According to r²SCAN+U, NaSr3UO6 (R-3c) has a net magnetization of 0.066 T.